[PBEsol] hexagonal Y2InGaO6 (#187), +0.5% biaxial strain in the (10-10) plane: directional harmonic mean hole mass ⟨1/mh*⟩⁻¹ = 1.164 m_e, strain energy per atom = 0.389 meV per atom, average of the two in-plane principal stresses (tension taken as positive) = 1.122 GPa
[HSE06@PBE] orthorhombic ordered AlP0.25Sb0.75 (#25), +2% biaxial strain in the (001) plane: computed band gap = 1.2 eV
[r²SCAN] Hf2TaNbC4 (C2/m), +1.5% biaxial strain in the (001) plane: cell length a = 10.85 Å, b lattice parameter = 3.259 Å, c = 5.527 Å, crystallographic density Dx = 11.72 g cm⁻³, mean nearest-neighbour distance = 2.257 Å, min. Ta–1NN distance = 2.239 Å
[PBE+U] orthorhombic CsTlVF6 (#74): ΔHf = -2.9 eV atom⁻¹
[PBEsol] tetragonal Ba2ZrTiO6 (#123): V/N = 14 A^3/atom
[HSE06] LiCaCrF6 (P-31c): computed band gap = 6.0 eV
[PET-OMat-S (machine-learned potential)] trigonal HfSi5C5Sn (#156): GH = 121.8 GPa, Young's modulus (Voigt–Reuss–Hill average) = 288.9 GPa, C11 = 318.6 GPa, C12 = 87.84 GPa, C13 = 28.17 GPa, C33 = 458.6 GPa
[GW (G0W0@PBE)] cubic ordered Sn0.5Ge0.5O2 (#216): computed band gap = 4.2 eV